WReSe2Te2 (P3m1) by optB88-vdW → density of states within about 0.2 eV of the Fermi energy 0.537 states/eV per atom
GeSi2O6 (C2), ε_biax = +3% in the (001) plane by GGA-PBE → electron band mass 0.54 m0